Computed values

BaB2O3F2 in P2_1; DD-r2SCANH with spin-orbit coupling; lowest direct band-to-band transition energy minus band gap in DD-r2SCANH 0.26 eV
LaGdAu2 in Fm-3m; r2SCAN; compression modulus 80 GPa
Rb4Na2Pd3H6 in C2/m; r2SCAN; formation energy -0.26 eV atom⁻¹
HfCdAs2 in P-4m2; r2SCAN; density ρ 6.55 g cm⁻³; formation energy with respect to competing phases 232 meV/atom; cohesive energy E_c 3.73 eV atom⁻¹
BeCr12GeO21 in R3; r2SCAN+U; formation energy -2.34 eV atom⁻¹
YAP (YAlO3); diffusion Monte Carlo on cohesion (with LDA's fixed nodes); DMC cohesive energy 6.96 eV atom⁻¹
Ti2Ta3C4F in P-3m1; r2SCAN+rVV10; formation energy -1.24 eV atom⁻¹
Pa2Ru2Sn in I4/mmm; r2SCAN; formation energy -0.42 eV atom⁻¹